At the r²SCAN level, ZrHfCSe in No. 187 (in the unit cell of HfZrCS) shows a DOS near EF (about ±0.2 eV) of 0.165 states/eV per atom.

At the rVV10 level, Sn3ZrS7Se in No. 156 ([11-20]–[1-100] shear strain: +1.12%) (remark: without LO-TO splitting) shows a highest Γ-point phonon frequency of 328 cm-1.

At the SOGGA level, LaAcK2O4 in No. 10 shows a volume per atom of 18.9 Å^3/atom.

At the r2SCAN+rVV10 level, Al3Cu3IrNi2Hf3 in No. 44 shows a DOS near EF (about ±0.4 eV) of 0.446 states/eV per atom and an energy of mixing ΔE_mix (reference states: HfIrCuAl and HfNiCuAl, both in space group F-43m) of 6.201 meV per atom.

At the GGA-PBEsol level, TaSiCSn in No. 160 shows a DOS near EF (about ±0.2 eV) of 0.762 states/eV per atom and a Fermi velocity averaged over the Fermi surface of 3.332 10⁵ m/s.

At the HISS level, NbTaZn4N6 in No. 5 shows a polycrystalline transverse sound velocity of 3.115 km/s and a θD from the mean sound velocity of 451.0 K.

At the DFT-LDA level, full-Heusler GaRu2Ti shows a DOS near EF (about ±0.2 eV) of 0.861 states/eV per atom and a Fermi velocity averaged over the Fermi surface of 3.439 10⁵ m/s.

According to PET-OMat-S (machine-learned potential), Ta4CN3 in No. 35 has a volume per atom of 11.1 Å^3/atom.